Computed values

Q: What does HSE06 hybrid DFT give for Ga2Sb (P63/mmc) (+2.4% uniaxial strain along [0001]) (remark: without LO-TO splitting)?
A: The highest Γ-point phonon frequency is 134 cm⁻¹.